Calculated properties

## stishovite (SiO$_2$) [P4$_2$/mnm]
GGA-PBEsol results
remark: doubtful
energy relative to the Ima2 structure: 38.49 meV/atom

## wurtzite-derived orthorhombic SnZnN$_2$ [Pna2$_1$]
SevenNet-l3i5 (machine-learned potential) results
energy relative to the Ima2 structure: -356.4 meV/atom

## orthorhombic ZnGeN2 [Pna21]
LDA results
remark: doubtful: it includes the strain energy of another functional's geometry
energy relative to the Ima2 structure: -501.6 meV/atom